Calculations on YbFeNiGe2 [I-4m2] with r²SCAN yield a states at Fermi level with spin-orbit coupling of 1.62 per eV per atom. Calculations on Hf2ZrNiPd3As4 [Pm, monoclinic] with r²SCAN yield a states at Fermi level with spin-orbit coupling of 0.10 per eV per atom. Calculations on MgAu6Zn5 [Immm] with r²SCAN yield a states at Fermi level with spin-orbit coupling of 0.22 per eV per atom. Calculations on Ba3Ag2Sn7 [Cmmm, orthorhombic] with r²SCAN yield a states at Fermi level with spin-orbit coupling of 0.42 per eV per atom.